Crystal & System & Method & Remark & Stable charge state across the a-InGa3Zn2O8 band gap [e] \\
\hline
interstitial hydrogen near the interface between amorphous Al2O3 and the underlying amorphous InGa3Zn2O8 & 0.1 Å from interface 2 in a-InGa3Zn2O8, bonded to 1 O for q = +1 and to 1 Ga + 1 In for q = -1 & HSE06 hybrid DFT & one site in one model; shallow levels aren't counted; includes a wider rearrangement of the stack & 1 \\